PBEsol predicts that trigonal Al5InSb6 (No. 157) has a lowest optical phonon frequency at Γ (imaginary shown as negative) of 40.56 cm⁻¹.

CHGNet 0.3.0 (machine-learned potential) predicts that cubic SrTiO3 (No. 221) has a lowest optical phonon frequency at Γ (imaginary shown as negative) of -49.93 cm⁻¹.

PBE+D3(BJ) predicts that Janus SnSSe (P3m1) (-1.2% biaxial strain in the (0001) plane) has a lowest optical phonon frequency at Γ (imaginary shown as negative) of 142.9 cm⁻¹ and a mean electronic dielectric constant ε∞ of 9.937.

PBE predicts that beta-MoGe2 (I4/mmm) (+0.5% biaxial strain in the (001) plane) has a lowest optical phonon frequency at Γ (imaginary shown as negative) of 180.3 cm⁻¹.

PBE gives trigonal ScTaS2 (No. 164) a lowest optical phonon frequency at Γ (imaginary shown as negative) of 173.1 cm⁻¹.

SevenNet-l3i5+D3(BJ) (machine-learned potential) gives zinc-blende AlP (+2.4% biaxial strain in the (110) plane) a lowest optical phonon frequency at Γ (imaginary shown as negative) of 386.4 cm⁻¹.

PBE predicts that delta-WN (No. 187) (+3% biaxial strain in the (0001) plane) has a lowest optical phonon frequency at Γ (imaginary shown as negative) of 407.6 cm⁻¹.

PBEsol gives trigonal ScInGa2O6 (No. 156) a lowest optical phonon frequency at Γ (imaginary shown as negative) of 77.56 cm⁻¹, a mean electronic dielectric constant ε∞ of 4.659 and an isotropically averaged refractive index n(λ → ∞) of 2.159.

PBE+D3(BJ) gives NbSe2Br2 (C2/m) (+2.4% biaxial strain in the (001) plane) a lowest optical phonon frequency at Γ (imaginary shown as negative) of 52.84 cm⁻¹.

MACE-MPA-0+D3(BJ) (machine-learned potential) gives InAlPSb (R3m) a lowest optical phonon frequency at Γ (imaginary shown as negative) of 49.19 cm⁻¹.

MACE-MPA-0 (machine-learned potential) gives tetragonal Cs2InGaSe4 (No. 121) a lowest optical phonon frequency at Γ (imaginary shown as negative) of 27.98 cm⁻¹.

PBEsol gives PbGeC2 (P-4m2) (-1% uniaxial strain along [110]) a lowest optical phonon frequency at Γ (imaginary shown as negative) of 133.7 cm⁻¹.

PW91 predicts that D022 TiAl3 (No. 139) has a lowest optical phonon frequency at Γ (imaginary shown as negative) of 192.3 cm⁻¹.

LDA predicts that tetragonal MgZnO2 (No. 115) (+1% biaxial strain in the (001) plane) has a lowest optical phonon frequency at Γ (imaginary shown as negative) of 188.8 cm⁻¹.

MACE-MPA-0 (machine-learned potential) gives TiSiO4 (P63mc) a lowest optical phonon frequency at Γ (imaginary shown as negative) of -65.41 cm⁻¹.

PBEsol predicts that cubic NaPb3 (No. 221) has a lowest optical phonon frequency at Γ (imaginary shown as negative) of 52.54 cm⁻¹.

MACE-MPA-0 (machine-learned potential) predicts that monoclinic Zr4CoNi3Si4 (No. 6) has a lowest optical phonon frequency at Γ (imaginary shown as negative) of 100.6 cm⁻¹.

PBEsol predicts that Si2CGe (I-42d) (+1.5% biaxial strain in the (100) plane, other dimensions held) has a lowest optical phonon frequency at Γ (imaginary shown as negative) of 145.8 cm⁻¹.

MACE-MPA-0 (machine-learned potential) gives InAlSb2 (R3m) (at 2 GPa) a lowest optical phonon frequency at Γ (imaginary shown as negative) of 37.38 cm⁻¹.

PBEsol gives cubic Li2InSn (No. 225) (at 2 GPa) a lowest optical phonon frequency at Γ (imaginary shown as negative) of 89.18 cm⁻¹.

PET-OMAD-S+D3(BJ) (machine-learned potential) predicts that trigonal HfZrS2Se2 (No. 164) has a lowest optical phonon frequency at Γ (imaginary shown as negative) of 35.27 cm⁻¹.

BLYP gives a sheet of WAsBr a lowest optical phonon frequency at Γ (imaginary shown as negative) of 122.7 cm⁻¹.

r²SCAN predicts that trigonal AgInAsCl (No. 156) (-2% biaxial strain in the (0001) plane) has a lowest optical phonon frequency at Γ (imaginary shown as negative) of 23.84 cm⁻¹.

SevenNet-l3i5 (machine-learned potential) predicts that PbSnSTe (Pmm2) has a lowest optical phonon frequency at Γ (imaginary shown as negative) of -40.23 cm⁻¹.